DFT results

Ti₅Mo (space group P4/mmm) | r²SCAN | formation enthalpy: 0.04 eV per atom